Computed values

According to RPBE ΔSCF on r2SCAN+rVV10 geometries, a Br atom (bonded to Ti, and to Ru of the surface; one of 4 alike) of intact adsorbed TiBr4 on clean (110)-oriented RuAl surface (adsorption density 1.00 nm⁻²) (remark: its lab check passed, but had no case like this; partly dissociated, with a bond stretched by over 18%; at best metastable, as a reacted form is lower) has a Br 3d5/2 core-level binding energy (CLBE, Fermi-level reference, aligned to one measured peak) of 68.95 eV.
According to rev-vdW-DF2//r2SCAN+rVV10, the reaction AlMe2(OiPr) → AlMe(OiPr)* + Me* (AlMe2(OiPr) = isopropoxodimethylaluminium) at a full inhibitor layer of acetylacetone (enol) (bound by Hacac → C5H7O2* + ½ H2; 2.5 per nm²) on bare (0001) face of ruthenium (slab cell with a surface area of 1.57 nm²) (remark: not checked against measurements; the inhibitors move aside, over an unknown barrier) has a TS energy relative to separated reactants of -0.25 eV, an activation energy Ea referenced to the adsorbed state of 0.97 eV and a ΔEr for forming the adsorbed products from the non-interacting reactants of -0.76 eV.
At the LAK on r2SCAN geometries level, an O atom (bonded to 4 In; 3.30 Å from the defect) at an O vacancy holding two H (charge +2; as one H on metal and a hydroxyl; the missing O was bonded to 2 In and 2 Ga; nearest metals Ga at 2.0 Å, In at 2.2 Å, Ga at 2.2 Å, In at 2.7 Å and Ga at 3.4 Å) in amorphous InGaO_x (In/Ga = 3/1) (remark: such values missed their lab check; a learned potential made the glass) shows an oxygen-17 quadrupolar coupling C_Q of 1.79 MHz.
According to r²SCAN, a titanium atom occupying a zirconium lattice site in HfZrO4 (P21) (ordered alloy) has a Q_Bader(Ti), q = +2 of 2.33 e, a Q_Bader(Ti), q = 0 of 2.35 e, a Q_Bader(Ti), q = -1 of 2.06 e and a Q_Bader(Ti), q = -2 of 1.72 e.
At the ωB97M-V/SMD//B3LYP-D4 with 12 explicit outer waters level, aqueous-phase [CrCl(H2O)4]+ (square pyramidal, quintet) shows a total IAO charge on the outer water molecules of 0.44 e.
At the r2SCAN with HSE06 band edges level, an iron atom occupying a silicon lattice site in 3C-SiC (F-43m) (remark: this method missed its lab check on levels) shows a ZPL (e⁻ capture at q = +1) of 1.22 eV, a lattice relaxation energy for electron capture by the +1 charge state of 0.24 eV, a mean energy of the phonons coupled to electron capture by a center of charge +1 of 83 meV, a lower-bound estimate of the Huang–Rhys parameter S for electron trapping in charge state +1 of 2.9, a classical barrier for electron capture by multiphonon emission at a center of charge +1 of 1.01 eV and an emission FWHM at 300 K for electron capture in charge state +1 of 0.34 eV.
According to scalar-relativistic r2SCAN, a single gas-phase pair of neutral Co and Mo atoms (spin-polarized (unrestricted), lowest state found) has a number of excess majority-spin electrons at a distance of 0.25 Å of 1, a number of excess majority-spin electrons at a distance of 0.3 Å of 1, a number of excess majority-spin electrons at a distance of 0.35 Å of 1, a number of excess majority-spin electrons at a distance of 0.4 Å of 1, a number of excess majority-spin electrons at a distance of 0.45 Å of 1 and a number of excess majority-spin electrons at a distance of 0.5 Å of 1.
At the r²SCAN level, cerium-doped Hf0.5Zr0.5O2 in the polar Pca2_1 phase, Ce on 3.12% of cation sites (all stresses relaxed to zero, one SQS model Zr16Hf15CeO64, homogeneous (not domain-wall) switching with polar and spacer layers swapped) (remark: not checked against measurements) shows a relative energy of the reversed state (initial state = 0, dopants not redistributed) of -0.5 meV per formula unit and a spontaneous polarization Ps (half the switched charge along c) of 50.7 μC/cm².
At the HSE06 level, a ruthenium atom occupying a gallium lattice site in zinc blende GaP (F-43m) (spin-polarized, total moment 1 μB at charge state 0 and 2 μB at charge state -1) (remark: the spin is unsure; from an extrapolated curve; such barriers missed their lab check, and real ones can be far lower) shows a classical electron capture barrier at charge 0 from the configuration coordinate diagram of 0.63 eV and a ΔEb for hole capture, q = -1 (classical, from potential energy curves along the configuration coordinate) of 1.91 eV.
According to r2SCAN+rVV10, In-substituted SrTiO3 perovskite (2 In replacing Ti, 1 O vacancy, 4-f.u. cell) (energetically most favorable arrangement found, stress-free monoclinic cell (Cm)) (remark: not checked against measurements) has an effective coordination number of In of 5, a maximum In displacement from the ideal position of 0.25 angstrom, an average Ti–ligand bond length of 1.883 angstrom, a shortest Ti bond length of 1.810 angstrom, an effective coordination number of Ti of 4.6 and a maximum Ti displacement from the ideal position of 0.27 angstrom.
According to r2SCAN+rVV10, the AbA BaB configuration of single-layer MoSSe atop single-layer MoSe2 with the S face of the S-Mo-Se sandwich in contact (stacking listed bottom to top, anions in uppercase, layers strained to a common in-plane lattice constant) (remark: not checked against measurements) has an interlayer gap Δz between the interfacial atomic planes of 3.181 angstrom, a ΔV (top vacuum − bottom vacuum) of 647.2 mV, an interlayer shear mode frequency in the rigid-layer approximation of 17.6 1/cm, a LB mode frequency (rigid-layer approximation) of 31.8 1/cm and a sheet density of electrons donated by the lower layer to the upper layer of 2.66 ×10¹² cm⁻².
At the LAK level, Bi2Nb3S6 (P63/mcm) (r2SCAN-relaxed structure) shows a ballistic conductance per unit area across the (0001) plane of 0.131 ×10¹⁵ S/m², a ballistic conductance per unit area across the (10-10) plane of 0.236 ×10¹⁵ S/m², a ballistic conductance per unit area across the (11-20) plane of 0.238 ×10¹⁵ S/m² and a ballistic conductance per unit area across the (10-11) plane of 0.239 ×10¹⁵ S/m².
At the rev-vdW-DF2 level, SiBrCl2 adsorbed on Si-terminated C54-TiSi2(111) shows a shortest adsorbate-to-substrate Si–Ti bond distance of 2.58 angstrom, a shortest Si_ads–Si_surf distance of 2.87 angstrom, a r(Cl–Si) within the adsorbate of 2.11 angstrom and a r(Si–Br) within the adsorbate of 2.36 angstrom.
At the ωB97M-V//ωB97X-D3(BJ) level, gaseous NbCl5(CO) (name: carbonylpentachloroniobium) shows a cation energy change on optimisation from the neutral molecule's geometry of -0.95 eV and an energy of the optimised anion relative to the vertically formed anion of -0.45 eV.
According to HSE06 on r2SCAN+rVV10 geometries, vacancy-compensated Zn-doped Hf0.5Zr0.5O2 in the antipolar Pbca structure, 9.38% Zn on cation sites, 4.69% V_O on O sites (unstressed, disorder represented by a single Zr15Hf14Zn3O61 quasirandom cell) (remark: not checked against measurements) has a calculated bandgap (counting any defect levels) of 5.18 eV.
According to ωB97X-D3(BJ), gaseous SiHFCl (name: chlorofluorosilyl radical) has a zero-point vibrational energy (ZPVE) of 0.333 eV.